Calculated properties

monolayer In₂Se₃ with the α-In₂Se₃-type structure, +1% in-plane biaxial strain, coherent polarization reversal, lattice parameters held fixed
functional: DFT-r2SCAN
remark: not checked against measurements
switching barrier: 79.74 meV per 5-atom cell